With hybrid DFT (HSE06), we obtain for hydrogen interstitial defect in a-In-Si-O, In/Si = 14/1 (model 6 (152 atoms/cell)) (remark: a learned potential made the glass; the activation energy is too high, to judge by measurements on In-Ga-Zn oxides) a minimax barrier for long-range diffusion starting at the lowest-energy site, charge state +1 of 1.44 eV.